Calculated properties

[HSE12s] Nb₈Mo (I4/mmm): atomic volume = 18 Å3/atom
[r2SCAN] Nb₄VC₃ (P6₃/mmc), in the unit cell of Nb₄AlC₃: magnetic moment per atom = 0.3 μB per atom
[rVV10] S₂As₂O₉ (P2₁/c) (remark: without LO-TO splitting): highest Γ-point phonon frequency = 1207 cm^-1
[PBEsol] Co₅Pt₆ (Immm): formation energy from the elements = 0.0 eV/atom
[PET-MAD-S 1.6 (machine-learned potential)] Mg₈Pt₄Pd₂ZnAu (P2/m): lowest optical phonon frequency at Γ (imaginary shown as negative) = 55.10 cm^-1
[SevenNet-0 (machine-learned potential)] TiNbS4 (C2/m): formation energy from the elements = -1.0 eV/atom
[r2SCAN] CsZn₄Bi₃ (P4/mmm): atomic volume = 30 Å3/atom
[MACE-MPA-0 (machine-learned potential)] Ta2MoCo9 (R3m): lowest optical phonon frequency at Γ (imaginary shown as negative) = 85.10 cm^-1
[r2SCAN] LaY₂RhPd₂In₃ (Amm2): formation energy from the elements = -0.9 eV/atom
[WC] Ag₂InBi₃ (Amm2), +1.5% (001) biaxial strain: DOS within ~0.2 eV of EF = 0.433 states/eV per atom
[r2SCAN] Ni3AuCu2Bi2 (Amm2): formation energy from the elements = 0.2 eV/atom
[r2SCAN] CaBNO₅ (P3₁21): calculated minimum vertical band gap = 3.725 eV
[r2SCAN] AuCu₃Sn₄ (P3̄m1), -1% [112̄0] uniaxial strain: atomic volume = 20 Å3/atom
[PBEsol] Y4H11F (Cm), on the lattice of La4H11F (remark: doubtful: a control may not isolate what it is meant to, or may not be quite as described): calculated minimum vertical band gap = 1.305 eV
[PET-OMat-S (machine-learned potential)] K₄BeAsP (R3m) (remark: without LO-TO splitting): highest Γ-point phonon frequency = 814 cm^-1
[GFN1-xTB (tight binding)] TiPt₂S₂Se₄ (P3̄m1), -2% (0001) biaxial strain (remark: doubtful: it relaxed to a cell whose proportions differ from the given one's by over 8%): atomic volume = 18 Å3/atom
[PBEsol] Mg₃Nb₂O₈ (C2/m), -3% uniaxial deformation along [100], cell otherwise fixed: calculated band gap Eg = 4.3 eV
[r2SCAN] Y₂HfO₅ (Cmcm), +2.4% biaxial (001) strain at constant perpendicular cell length: mean distance to the closest neighbouring atom = 2.139 angstrom, d_min(Hf–first shell) = 2.029 angstrom, maximum first-shell Hf–neighbour separation r_max = 2.187 angstrom
[r2SCAN+rVV10] W2TiO6 (P-6m2): atomic volume = 12 Å3/atom
[r2SCAN] SrCu₂O₃ (Pmmn), external pressure of 10 GPa: atomic volume = 12 Å3/atom
[PET-MAD-S 1.6 (machine-learned potential)] Zr₅Ge₃ (P6₃/mcm): atomic volume = 20 Å3/atom
[PBEsol+DMFT] Sr₂TaNbN₂O₄ (I4): maximum long-time d-shell magnetic moment in the paramagnetic phase = 0.000 μB, max. instantaneous d moment = 1.457 μB
[HSE12] C₆H₃F₃ (C2/c), external pressure of 6 GPa: calculated minimum vertical band gap = 5.644 eV
[PBE0@PBE] MgHg₇O₈ (Cm): calculated band gap Eg = 1.5 eV